When carbon substituted for silicon at the (110) twin boundary in MnP-structured NiSi (substitutional at a Si site 1.9 Å from the GB plane, one solute per 0.68 nm²) is calculated with r2SCAN (remark: not checked against measurements), the segregation energy relative to a substitutional site in bulk NiSi (negative = favorable segregation) is -0.13 eV.